Task: estimate the r2SCAN+rVV10 result for the clean GaAs(110) surface with an adsorbed Fe_5 cluster (lowest-lying isomer found, unreacted with the support) (remark: this method missed its lab check; an atom lies within the surface; a larger cell may hold a lower, longer shape; rests on an intact structure that is metastable against reacting with the surface; the heaped form may be barely stable, or a saddle).
Answer: energy to detach one atom as an isolated adatom 0.13 eV